crystal & symmetry & system & functional & remark & result \\
\hline
Na$_2$Cr$_2$TiS$_6$ & No. 12 & 300 K & r2SCAN meta-GGA & - & median speed (heat carriers along the best direction) 2.7 km/s; median lifetime (heat carriers along the best direction) 5.2 ps \\
SrCaCoF6 & P-31c & - & HSE06 hybrid DFT & - & electronic permittivity 2.05; refractive index 1.43; birefringence 0.029; reflectance below the gap 0.031; electronic polarisability 8.65 Å³ per formula unit \\
Mo$_2$O$_3$ & No. 167 & - & r2SCAN+U & - & rms displacement along one axis at 0 K (Mo) 0.032 Å; rms displacement along one axis at 0 K (O) 0.052 Å \\
ScSn$_2$ & No. 141 & - & PBEsol+SOC & - & superconducting gap 0.038 meV; London penetration depth 57 nm; coherence length 2100 nm; Sommerfeld coefficient with phonon enhancement 4.9 mJ/(K² mol of formula units); states of both spins at Fermi level 0.49 per eV per atom; plasma energy 4.1 eV \\
GeNF & No. 36 & - & r2SCAN and r2SCAN+rVV10 & signs depend on the cell's orientation & electrons' part of the Pockels coefficient (r13) 1.28 pm/V; electrons' part of the Pockels coefficient (r51) 1.31 pm/V; electrons' part of the Pockels coefficient (r33) 1.12 pm/V; electrons' part of the Pockels coefficient (r23) -0.18 pm/V; electrons' part of the Pockels coefficient (r42) -0.13 pm/V \\
CoSb$_2$O$_6$ & No. 136 & - & r2SCAN+U & - & vibrational free energy (50 K) 74 meV/atom; vibrational free energy (100 K) 73 meV/atom; vibrational free energy (200 K) 66 meV/atom; vibrational free energy (298 K) 52 meV/atom; vibrational free energy (600 K) -25 meV/atom; vibrational free energy (1000 K) -182 meV/atom \\
cubic TlMnCl$_3$ & - & - & r2SCAN+U+rVV10 & has imaginary modes & most imaginary phonon frequency -49 cm-1; highest phonon frequency 317 cm-1; highest longitudinal phonon frequency at gamma 304 cm-1 \\
K3WO(SH)S3 & Pmn21 & - & r2SCAN+rVV10 & without LO-TO splitting & highest zone-center phonon 2634 cm-1 \\
BaSnS$_3$ & No. 62 & negative charge carriers (e⁻) & r2SCAN+SOC & The undoped crystal's own electrons and holes change the coefficient by 10 μV/K or more up to 10¹⁸ per cm³ at 900 K, and the second set's often at heavier doping and lower temperature too. Those values hang on the gap, and on giving electrons and holes the same relaxation time. r2SCAN usually makes a gap too narrow. HSE06 gives these bands a gap of 1.68 eV & Seebeck coefficient at 600 K (doping 1e+18 per cm³) -624 μV/K; Seebeck coefficient at 600 K (doping 1e+19 per cm³) -426 μV/K; Seebeck coefficient at 600 K (doping 1e+20 per cm³) -230 μV/K; Seebeck coefficient at 600 K (doping 1e+21 per cm³) -59 μV/K \\
Dy$_4$CrGa$_{12}$ & No. 229 & - & r2SCAN meta-GGA & - & rms displacement along one axis at 0 K (Dy) 0.034 Å; rms displacement along one axis at 0 K (Cr) 0.045 Å; rms displacement along one axis at 0 K (Ga) 0.045 Å \\
CaBi$_2$Te$_4$ & No. 166 & - & r2SCAN+rVV10 & - & vibrational free energy (50 K) 16 meV/atom; vibrational free energy (100 K) 8 meV/atom; vibrational free energy (200 K) -24 meV/atom; vibrational free energy (298 K) -68 meV/atom; vibrational free energy (600 K) -246 meV/atom; vibrational free energy (1000 K) -542 meV/atom \\
Ga$_5$As$_3$S$_3$ & No. 25 & - & r2SCAN meta-GGA & - & elastic constant (C11) 123 GPa; elastic constant (C12) 11.1 GPa; elastic constant (C13) 32.7 GPa; elastic constant (C22) 113 GPa; elastic constant (C23) 31.4 GPa; elastic constant (C33) 77.4 GPa \\
β-Y2Si2O7 & C2/m & - & r2SCAN meta-GGA & - & strongest Raman line 399 cm-1; strongest Raman line percent of area 21; strongest Raman line efficiency 21 ×10⁻⁹ per cm per sr; total Raman efficiency 100 ×10⁻⁹ per cm per sr; mean electronic permittivity 3.06 \\
CdBeS$_2$ & No. 26 & 600 K & r2SCAN meta-GGA & - & median free path (heat carriers) 69 nm; median speed (heat carriers) 2.6 km/s; median lifetime (heat carriers) 27 ps \\
LiCa$_4$B$_3$N$_6$ & No. 229 & - & r2SCAN meta-GGA & - & rms displacement along one axis at 298 K (Li) 0.118 Å; rms displacement along one axis at 298 K (Ca) 0.085 Å; rms displacement along one axis at 298 K (B) 0.081 Å; rms displacement along one axis at 298 K (N) 0.093 Å \\
CsV$_3$O$_8$ & No. 11 & valence-band holes & r2SCAN+SOC & The holes are so heavy that they may hop rather than move in bands, which the calculation assumes & Seebeck coefficient at 900 K (doping 1e+18 per cm³) 838 μV/K; Seebeck coefficient at 900 K (doping 1e+19 per cm³) 640 μV/K; Seebeck coefficient at 900 K (doping 1e+20 per cm³) 441 μV/K; Seebeck coefficient at 900 K (doping 1e+21 per cm³) 242 μV/K \\